DFT results

At the PBEsol on HSE06 geometries level, Ti at an interstitial site in alpha-gallium nitride (charge +3, spin 1/2, about Cs symmetry, nucleus: Ti with 6 N at 1.83 to 2.68 Å and 5 Ga at 2.46 to 2.58 Å, part of the defect and with the most spin) (remark: transition-metal guests' couplings missed their lab check; much of the isotropic part may be the PAW potential's error; the orbital term is left out, and may be large) shows an A_iso(⁴⁷Ti) of 29.3 MHz.